Computed values

crystal; space group; case; functional; VBM depth below vacuum [eV]
K2CdO2; Pbcn; (010) surface, 12.3 Å film; DFT (LDA); 3.60